Computed values

At the r²SCAN+rVV10 level, C16H15N3O3S (P-1) shows a m_e* (9° from [011̄]) of 1.2 m_e, a m_e* (15° from [11̄1̄]) of 5.1 m_e and a m_n* at 15° to the bc-plane normal of 11 m_e.